Formula & Space group & System & Theory & Remark & Result & observed \\
\hline
AlBN2 & R3m & - & PBE0 & - & calculated maximum bandgap in the neighbourhood of the Fermi energy 5.186 eV; calculated energy separation between the highest filled and lowest empty states 5.186 eV & - \\
InGaZnO₄ & R3m & cadmium replacing zinc, 1 of 7 replaced & r2SCAN & - & energy of substitution 1.04 eV & - \\
Si₅C₄Ge & I4̄ & - & PET-OMat-S+D3(BJ) (machine-learned potential) & - & ΔH_f -0.02 eV atom⁻¹ & - \\
In2Ga4AsSb5 & Pm & neutral Sb vacancy (site 2 of 5), 24-atom cell, from the pure elements & PBE+D3(BJ) & doubtful: it includes the strain energy of another functional's geometry & formation energy 2.57 eV & - \\
SnS2 & Fd-3m & - & PET-MAD-S 1.6 (machine-learned potential) & - & cell volume per atom 23.6 Å³ per atom & - \\
ZnCdRh₄O₈ & F4̄3m & - & PBEsol & doubtful & static dielectric constant κ 13.2 & - \\
HfTaN₂(112̄0) surface & P6̄m2 & t_film = 6.1 Å & PBE & - & surface energy 2.27 J/m² & - \\
SnO & Pnma & - & rVV10 & - & calculated electronic band gap 1.50 eV & SnO (P4/nmm): band gap 0.7 eV (indirect, approximate) \\